Formula; Symmetry; Theory; Remark; ΔE_mix vs. P1 CuInSeS and P1 CuInTeS [meV atom⁻¹]
Cu2In2TeSeS2; P1; PBEsol+U; doubtful: it includes the strain energy of another functional's geometry; 4.283